Formula & Case & Functional & Remark & Result \\
\hline
attack of water on Si(OH)$_3$-OAl(OH)$_2$(H$_2$O) (a cluster representing aluminum silicate) that breaks the Si–O bond in aqueous solution & 3 further explicit waters, in pure water, an alternative to the lowest path found, associative path & ωB97M-V/C-PCM//B3LYP-D4 & this method missed its lab check; the metal has fewer neighbors than in many solids, so may react far more easily than its film; the metal may hold too few waters; forms with a further bridge, which can be much lower, were left out & Gibbs energy barrier at 25 °C (largest rise from the reactants or any minimum reached first) 88.5 kJ/mol \\
aqueous cleavage of the Si-Si bond of Si(NH2)3-SiH3 (a cluster model of silicon-rich nitride) by HF & 3 further explicit waters, etchant at 1 mol/L, associative path & ωB97M-V/C-PCM//B3LYP-D4 & this method missed its lab check; probably overstates the barrier, as another protonated group would leave first & Gibbs energy barrier at 25 °C (largest rise from the reactants or any minimum reached first, even off the path) 68.4 kJ/mol; log10 of the Eyring rate per bond in s⁻¹ (25 °C, 1 mol/L of etchant) 0.8 \\
aqueous Si-O scission with OH⁻ as the etching species (Si(OH)F$_2$-OSiH$_3$ cluster for SiO$_2$) & 3 further explicit waters, etchant at 1 mol/L, an alternative to the lowest path found, associative path & r2SCAN-D4/SMD//B3LYP-D4 & this method missed its lab check & Gibbs energy barrier at 25 °C (largest rise from the reactants or any minimum reached first) 50.7 kJ/mol \\
aqueous cleavage of the Si-O bond of Si-OH at a corner of the cube Si8O12, whose other corners bear H (a cluster model of SiO2) by HF & 3 further explicit waters, etchant at 1 mol/L, associative path & PBE0-D3(BJ)/SMD//B3LYP-D4 & this method missed its lab check & Gibbs energy barrier at 25 °C (largest rise from the reactants or any minimum reached first) 53.0 kJ/mol; log10 of the Eyring rate per bond in s⁻¹ (25 °C, 1 mol/L of etchant) 3.5 \\